DFT results

Task: estimate the r2SCAN ΔSCF on HSE06 geometries result for a Zr atom (bonded to 6 O at 2.13 to 2.74 Å; 1.7 Å from the defect's centre; 3.8 Å into the orthorhombic Hf0.5Zr0.5O2 from the interface) at an O vacancy (charge -2; 3.0 Å into the orthorhombic Hf0.5Zr0.5O2 from the interface) in a stack of amorphous SiO$_2$ with an orthorhombic Hf$_{0.5}$Zr$_{0.5}$O$_2$(100) overlayer (remark: atoms' shifts narrowly missed their lab check; one small model of the interface; the alloy is an ordered stand-in).
Answer: Zr 3d chemical shift relative to the same atom in the absence of the defect -2.34 eV

Task: estimate the RPBE//rev-vdW-DF2 result for Al(C$_2$H$_5$)$_3$ coadsorbed with a pre-existing acetylacetonate adlayer (2.4 acac per nm²) on an Al/Ni-terminated NiAl(110) slab (1.64 nm² cell, acac: acetylacetonate) (remark: the same calculation in rev-vdW-DF2 missed its lab check on clean surfaces).
Answer: adsorbate binding energy (negative = attractive) 2.69 eV

Q: What does ωB97M-V/C-PCM//B3LYP-D4 give for Si-H bond breaking by aqueous HF$_2$⁻ etchant on silicon (SiH(SiH$_3$)F-H cluster model) (3 further explicit waters, etchant at 1 mol/L, associative path) (remark: this method missed its lab check)?
A: The ΔG‡(25 °C, largest rise from reactants or any earlier minimum) is 56.1 kJ mol⁻¹ and the per-bond log10 TST rate (rate in s⁻¹) for 1 M etchant at T = 25 °C is 3.0.

Q: What does r2SCAN on r2SCAN+rVV10 geometries give for a C atom (in CH3F4W; bonded to 3 H and W) of the adsorbed product of the step O-WF5* + AlMe3 → O-WMeF4* + AlMe2F (earlier: WF6 binds at O-H and loses F as HF) on hydroxylated α-cristobalite SiO$_2$(101) (single silanols, 4.9 OH/nm²) (coverage 0.61 per nm²) (remark: the product may have lower forms)?
A: The ground-state partial charge on C from Bader analysis is -0.43 e, the Q$_{Bader}$ of C (final state, incl. core-hole charge) is -1.21 e and the increase in the adsorbate's Bader electron population with the core hole (an overestimate of the charge transfer) is 0.14.

Task: estimate the PW6B95-D3(BJ)//ωB97X-D3(BJ) result for the product complex of the gas-phase protolysis Ti(N(CH3)2)3Cp + HI → Ti(N(CH3)2)3I + CpH (singlet) (remark: not checked against measurements).
Answer: H(298 K) − ΣH(free reactants, 298 K) -63.0 kJ mol⁻¹

Task: estimate the DFT (LDA) result for a parallel bilayer of CdI2-type ZnBr2 on PtSe2 midway between AbC AbC and AbC BcA stacking (sites lettered from the bottom, anions in capitals, strained to a common lattice) (remark: not checked against measurements).
Answer: energy difference ΔE from the AbC AbC configuration 12.99 meV per unit cell, interlayer distance between facing atomic planes 3.160 Å and potential step (top vacuum minus bottom vacuum) 209.2 mV

Task: estimate the r2SCAN+rVV10 result for the reaction O-H* + O-ZrCl3* → (O)2ZrCl2* + HCl (later ligand exchange; following O-H* + ZrCl4 → O-ZrCl3* + HCl; the grafted Zr is bonded to two O and one OH of the surface) on hydroxylated monoclinic HfO$_2$(-111), with 2.3 terminal OH and 2.3 bridging OH per nm² (1.31 nm² cell).
Answer: ε$_{HOMO}$ of the starting slab relative to the vacuum level -7.78 eV, lowest unoccupied energy level of the starting slab with respect to vacuum -3.04 eV and out-of-plane dipole moment change per cell from the starting surface to the transition state (outward positive) 0.06 e Å

Q: What does rev-vdW-DF2//r2SCAN+rVV10 give for BuSH adsorbed on bare monoclinic ZrO2(-111) (coverage 0.75 per nm², reacted: split into C4H9S (on Zr) and H (on O), 1 S-H bond opened) (remark: not checked against measurements; other products may be lower)?
A: The reactive adsorption energy E$_{ads}$ vs. gas-phase adsorbate (more negative = stronger binding) is -1.48 eV.

Task: estimate the DFT-r2SCAN result for bulk diffusion of Ta in Cu (remark: this method missed its lab check).
Answer: overall diffusion activation energy (migration plus any defect formation) 1.89 eV

Task: estimate the ωB97M-V/SMD//B3LYP-D4 result for the aqueous cleavage of the Ge-Ge bond of Ge(GeH3)2F-GeH3 (a cluster model of germanium) by OH⁻ (3 further explicit waters, etchant at 1 mol/L, associative path) (remark: this method missed its lab check; ωB97M-V's barriers for Ge and SiGe are far above those from measured etch rates).
Answer: gas-phase electronic component of the free-energy barrier at 25 °C 81.3 kJ mol⁻¹, continuum solvation contribution to ΔG‡ at 25 °C 21.0 kJ mol⁻¹, contribution of the zero-point energy change to the free energy of activation at 25 °C -12.8 kJ mol⁻¹, thermal correction to ΔH‡ at 25 °C (ZPE not included) -4.4 kJ mol⁻¹ and contribution of the entropy of activation to ΔG‡ at 25 °C (−TΔS‡) 8.7 kJ mol⁻¹

Q: What does r2SCAN+rVV10 give for polar orthorhombic (Pca21) ZrO2 with La on 6.25% of the cation sites and W on 3.12% of the cation sites (stress-free, one quasi-random Zr29La2WO64 cell, uniform polarization reversal with the polar and spacer layers swapping roles) (remark: not checked against measurements)?
A: The ferroelectric switching barrier is 28.2 meV per formula unit, the relative energy of the reversed state (initial state = 0, dopants not redistributed) is 2.5 meV per formula unit and the ferroelectric polarization P$_s$ along c, half of the total reversal 2P_s is 51.4 μC/cm2.

Q: What does r2SCAN+rVV10 give for the reaction 1/2 F2(g) → F(surface) on initially bare Si(111), with adatoms and rest atoms (2×2), after adsorbing 10.4 F per nm² (1.53 nm² cell) (remark: this method missed its lab check on metals; a rebuilt layer, which a real surface needn't reach)?
A: The integral reaction energy at this coverage, averaged from zero coverage is -4.70 eV and the mean differential reaction energy over the coverage step from 7.8 per nm² to this coverage is -4.61 eV.

Q: What does RPBE ΔSCF on r2SCAN+rVV10 geometries give for an N atom (in C2H6N; bonded to 2 C, and to 2 Rh of the surface) of the adsorbed product of the step SiMe3(NMe2) → SiMe3* + NMe2* on bare Rh(111) (coverage 1.01 per nm²) (remark: its lab check passed, but had no case like this; the product may have lower forms)?
A: The N 1s BE (vs. E$_F$, one-point calibration to experiment) is 398.46 eV.

Task: estimate the harmonic transition-state theory on rev-vdW-DF2 result for the reaction Ir(CH$_2$CHCH$_2$)* → Ir(CH$_2$CHCH)* + H* on Si-terminated IrSi(011) (axes b < a < c) precovered with 15.3 Si per nm² (1.57 nm² cell) (remark: this method missed its lab check on clean surfaces' barriers; the surface itself rearranges; the layer is metastable).
Answer: common logarithm of the rate constant of the back reaction in s⁻¹ per site, at 300 °C and unit coverages -5.0

Q: What does harmonic transition-state theory on rev-vdW-DF2 give for the reaction RuOF4* → RuOF3* + F* on Ru(0001) precovered with 15.7 Zn per nm² (1.02 nm² cell) (remark: this method missed its lab check on clean surfaces' barriers; an adsorbed state may be short-lived; the barrier may be far too high, as the path may not begin at the reactant's lowest pose; may be too fast, as any rise to the separated fragments isn't counted)?
A: The log10 k$_{fwd}$ (s⁻¹) at 200 °C is 7.8, the log10 k$_{fwd}$ (s⁻¹) at 300 °C is 8.5 and the log10 k$_{fwd}$ (s⁻¹) at 400 °C is 9.1.

Q: What does LAK on r2SCAN geometries give for GaP (F-43m) with Be replacing 3.12% of the Ga atoms (7.7×10²⁰ cm⁻³) (periodic array of neutral dopants, at the undoped r2SCAN lattice, no spin-orbit coupling) (remark: not checked against measurements)?
A: The distance of E$_F$ below the VB edge is 0.204 eV and the Fermi level position below the conduction band minimum is 2.448 eV.

Q: What does HSE06 on r2SCAN geometries give for an O atom (bonded to 2 Ga and 1 Zn; to 2 Ga and 2 Zn without the defect; 3.20 Å from the defect) at an O vacancy with one H 3.9 Å away (charge -1; as H on metal; the missing O was bonded to 1 Ga and 3 Zn; the metals nearest to the vacant site are Ga at 1.6 Å, Zn at 1.6 Å, Ga at 2.0 Å, Ga at 3.2 Å and Ga at 3.3 Å) in amorphous In-Ga-Zn oxide (In:Ga:Zn = 1:3:2) (remark: such values missed their lab check; a learned potential made the glass; it may ionize in a larger cell; metals trap two of the electrons, and in HSE06 such forms are almost never as stable as charge +1)?
A: The ¹⁷O NMR quadrupolar coupling parameter C_Q is -3.86 MHz.

Q: What does DD-r2SCAN give for a nearest-neighbor $\mathrm{C_{N}}$–$\mathrm{Ge_{Si}}$ pair in β-Si$_3$N$_4$ (in its lowest form at each charge) (remark: not checked against measurements)?
A: The (+1/0) defect level above the top of the valence band is 1.51 eV, the pressure derivative of the (+1/0) level position above the valence-band maximum is 18 meV/GPa and the pressure coefficient of the depth of the (+1/0) charge transition level below the conduction band edge is -4 meV/GPa.

Task: estimate the r2SCAN + Kubo-Greenwood on PBEsol geometries result for niobium atoms randomly occupying aluminum lattice sites in Al (No. 225) (2.9 per 100 lattice sites, atoms at rest, averaged over directions).
Answer: residual electrical resistivity 19.1 μΩ-cm and ratio of residual resistivity ρ$_0$ to defect content 6.6 μΩ cm per % of sites

Q: What does rev-vdW-DF2 give for the reaction Si2H6* → 2 SiH3* on Ni-terminated δ-Ni2Si(100) (axes b < a < c) precovered with 5.7 Cl per nm² (1.05 nm² cell) (remark: this method missed its lab check on clean surfaces' barriers; the layer rearranges into a higher form than its reference, and a lower one may exist; it may split as it lands; a lower path, on which other bonds change too, may exist)?
A: The forward activation barrier from the adsorbed reactant is 1.01 eV.

Task: estimate the r2SCAN + transition-state theory with a kT/h prefactor result for a near-interface Si dangling bond backed by three O, SiO$_2$ on Si$_{0.5}$Ge$_{0.5}$(001) strained to Si (3.6 Å into the amorphous SiO2 from interface 2, total charge 0, reaction: Si-H + H′2 → Si-H′ + HH′) (remark: one path at one site in one model; an end point may not be fully relaxed; the same calculation in HSE06 missed its lab check).
Answer: log10(k$_f$/s⁻¹) with zero-point energy correction at 125 °C -16.5 and log10(k$_f$/s⁻¹) with zero-point energy correction at 400 °C -4.3

Task: estimate the DFT-HSE06 result for a near-interface interstitial H atom in the HfO$_2$-on-GaAs(110) stack (0.0 Å into the GaAs from interface 2, the lower (110) face of GaAs against HfO2, bonded to 1 H at charge +1, bonded to 1 Hf at charge -1) (remark: one site in one model; a metastable level; the defect moves or rebonds away from this site; this method missed its lab check; includes rebonding).
Answer: E$_T$,vert(0→-1) − E$_V$(GaAs) 1.80 eV, relaxation energy after the vertical transition from charge 0 to -1 1.27 eV and ΔQ between the relaxed geometries of charge states 0 and -1 13.8 amu^½ Å

Task: estimate the r2SCAN ΔSCF on r2SCAN+rVV10 geometries result for a surface Ti atom (bonded to H and 8 Si, and to Si of the adsorbate; level with the adsorbate-free surface's top heavy atom; one of 2 alike) beside intact adsorbed SiH3 on clean C54-TiSi$_2$(001) slab (coverage 0.64 per nm²) (remark: its lab check passed, but had no case like this; the thin slab distorts; the surface is metastable, as it has a lower form).
Answer: Ti 2p3/2 relative binding energy (substrate line set to zero) 0.56 eV, Ti 2p3/2 BE shift from the substrate line (initial-state part only) 0.89 eV and relaxation contribution to the Ti 2p3/2 chemical shift with respect to the substrate peak -0.33 eV

Q: What does TASK give for N_Si near the SiO$_2$/Si(001) interface (2.9 Å into the Si from interface 2, at a site bonded to 4 Si) (remark: one site in one model; one charge is only metastable; the same calculation in HSE06 missed its lab check)?
A: The +1/0 trap level above the silicon valence band edge is -0.09 eV.